First-principles data

a-SiOC with 9% C and no H, with a single Y interstitial, q = +3 e, Fermi level in mid-gap, arithmetic mean over the global-minimum sites of the cells; r2SCAN (remark: not checked against measurements; the glass is a bond-switching model); solution energy relative to bulk Y: -0.07 eV; solution energy relative to a free yttrium atom: -4.18 eV
amorphous In-Zn mixed oxide with a molar In-to-Zn ratio of 1:3, Zn atom (bonded to 4 O and 1 H; to 4 O without the defect; 1.97 Å from the defect) at an O vacancy holding one H (charge +1; as H on metal; the missing O was bonded to 4 Zn; nearest metals Zn at 1.9 Å, Zn at 2.0 Å, Zn at 2.0 Å, Zn at 3.0 Å and Zn at 3.5 Å); r2SCAN (remark: not checked against measurements; a learned potential made the glass; without the cell's charged background, about 0.2 eV higher per unit of positive charge; with the core hole its sign may differ); initial-state Zn 1s core-level shift (CLS) from the mean Zn binding energy in the defect-free film: 0.56 eV; change in the atom's initial-state Zn 1s binding energy on introducing the defect: 0.72 eV
amorphous multicomponent oxide with In, Ga and Zn cations in a mole ratio of 5:1:3, O atom (of a hydroxyl; neighbours Zn at 2.02 Å (which has 4 O), Zn at 2.03 Å (4 O), Zn at 2.08 Å (4 O); H at 0.997 Å; 1.0 Å from the defect) at interstitial H (charge +1; as a hydroxyl; nearest metals Zn at 2.3 Å, Zn at 2.4 Å, Zn at 2.6 Å, In at 2.8 Å and Zn at 3.0 Å); LAK ΔSCF on r2SCAN geometries (remark: a learned potential made the glass; without the cell's charged background, about 0.2 eV higher per unit of positive charge); O 1s core-level binding energy shift relative to the O average in the defect-free film: 1.76 eV
amorphous HfO$_{2}$ with a surface OH density of 6.7 nm⁻², reaction O-H* + HfCp(NMe2)3 → O-Hf(C5H5)(NMe2)2* + HNMe2 (first ligand exchange), 1.19 nm² supercell; RPBE//r2SCAN+rVV10 (remark: r2SCAN+rVV10 missed its lab check on barriers; no saddle was found; one patch of a glass that a learned potential made; the barrier from the intact adsorbed state is unknown); overall barrier height including desorption, max(E$_{j}$ − E$_{i}$) over all states i and later states j: 0.38 eV
gas-phase formation of Mo(CH$_{3}$CH$_{2}$O)F$_{5}$ and HF from MoF$_{6}$ and CH$_{3}$CH$_{2}$OH by protonolysis; ωB97X-D3(BJ); length of the newly formed Mo–O bond in the first product: 1.79 angstrom; Mayer bond order (MBO) of the newly formed Mo–O bond in the first product: 1.18; partial atomic charge (Hirshfeld) on Mo in product 1: 1.08 e; d(H–F) of the new bond in the second product: 0.93 angstrom; Mayer bond order (MBO) of the newly formed H–F bond in the second product: 0.97
CH3CH2OH adsorbed on Rh(111) precovered with 2.5 Me-amd per nm², 1.57 nm² cell, Me-amd: N,N'-dimethylacetamidinate; RPBE//rev-vdW-DF2 (remark: the same calculation in rev-vdW-DF2 missed its lab check on clean surfaces; the clean surface's cell may differ in width; it binds differently on the clean surface); change in adsorption energy relative to the clean surface (positive = weaker binding): 0.27 eV
H–Si(110) (one H on each surface Si), ordered monolayer of the alkyne C8H6 (Si-H* + R-C≡CH → Si-CH=CHR*, R = phenyl); optB88-vdW on rev-vdW-DF2 geometries (remark: this kind of calculation missed its lab check); packing density with the lower energy per molecule (3.19 vs. 4.79): 4.79 molecules/nm²
Si dangling bond bonded to two Si atoms and one Ge atom near the interface of a HfO$_{2}$/SiO$_{2}$ gate stack on strained Si$_{0.75}$Ge$_{0.25}$(001), Si$_{0.75}$Ge$_{0.25}$ at the in-plane lattice constant of Si, 0.4 Å into the Si0.75Ge0.25 from interface 1, the upper (001) face of Si0.75Ge0.25 against SiO2, total charge 0, reaction: Si• + NH3 → Si-NH2 + H; HISS (remark: one path at one site in one model; the bonds that change differ from those named; the released atom ends up bonded, not free; not checked against measurements); initial-state energy relative to the isolated neutral dangling bond and gas-phase NH$_{3}$: -0.60 eV; E$_{TS}$ relative to neutral DB + NH$_{3}$(g): 0.94 eV